Computed values

OOH on CH2CHCH2-precovered Ir(111) (2.9 CH2CHCH2/nm²), lateral cell area: 1.03 nm²; rev-vdW-DF2 (remark: this method missed its lab check on clean surfaces; an adsorbed state may be short-lived); formation energy (against H2O(g) and H2(g)) 3.15 eV
adsorbed Mo(PF3)3 on Si-terminated Mo5Si3(110); RPBE//rev-vdW-DF2 (remark: the same calculation in rev-vdW-DF2 missed its lab check); formation energy (against Mo(s), HF(g), PH3(g) and H2(g)) -4.26 eV
adsorbed CH2CHCH on RhAl(110) (mixed Al/Rh termination, Al precoverage 11.9 nm⁻²), lateral cell area: 1.01 nm²; rev-vdW-DF2 (remark: this method missed its lab check on clean surfaces); formation energy (against CH4(g) and H2(g)) 2.75 eV; change in adsorption energy from the clean surface (positive if weaker) -0.47 eV
cyclo[CCHCHCHCH] adsorbed on Al-terminated RuAl(100) precovered with 3.7 I per nm², lateral cell area: 1.07 nm²; optB88-vdW//rev-vdW-DF2 (remark: the same calculation in rev-vdW-DF2 missed its lab check on clean surfaces); formation energy (against CH4(g) and H2(g)) 5.49 eV; change in adsorption energy from the clean surface (positive if weaker) 0.26 eV
SiH3 on I/Mo(110) at an I precoverage of 6.2 atoms/nm², lateral cell area: 1.12 nm²; r2SCAN+rVV10//rev-vdW-DF2 (remark: the same calculation in rev-vdW-DF2 missed its lab check on clean surfaces; an adsorbed state may be short-lived); formation energy (against SiH4(g) and H2(g)) -0.86 eV; change in adsorption energy from the clean surface (positive if weaker) 1.50 eV
interstitial B near the interface of HfO2/SiO2 on Si(001) (model 2), 0.0 Å into the amorphous SiO2 from interface 3, the second interface of SiO2 with HfO2, bonded to 2 O at charge +3, bonded to 2 Hf + 1 O at charge -1, Fermi level at the VBM of Si, against α-rhombohedral B; DFT-r2SCAN (remark: one site in one model; includes a wider rearrangement of the stack; the defect moves or rebonds away from this site; not converged with the cell's size; its depth differs with its charge; not checked against measurements); formation energy (charge +1) 0.40 eV
Al(Me-amd)(CH3) adsorbed on Al-terminated Ni2Al3(10-11), Me-amd: N,N'-dimethylacetamidinate; r2SCAN+rVV10//rev-vdW-DF2 (remark: the same calculation in rev-vdW-DF2 missed its lab check); formation energy (against Al(s), CH4(g), NH3(g) and H2(g)) 2.32 eV
interstitial H in amorphous In-Sn-Zn oxide (In:Sn:Zn = 1:1:1), mean over sites, Fermi level at the conduction band minimum, against ½H2; HISS (remark: a learned potential made the glass; not checked against measurements; some of its traps are shallow in r2SCAN, and may ionise in a larger cell); formation energy (charge -1) 0.41 eV